alpha-gallium nitride, defect pair of a scandium substitutional on gallium and a lithium substitutional on gallium, charge 0, spin 1, about Cs symmetry, nucleus: Ga with 4 N at 1.93 to 1.95 Å, 1.95 Å from the atom with the most spin, mean of 2 alike; r2SCAN on HSE06 geometries (remark: the isotropic part lacks core polarization; in a test radical the isotropic part was over 25% off the all-electron value); isotropic hyperfine parameter a(⁶⁹Ga): -50.7 MHz; dipolar hyperfine coupling T(⁶⁹Ga) (A∥ = A_iso + 2T): 0.81 MHz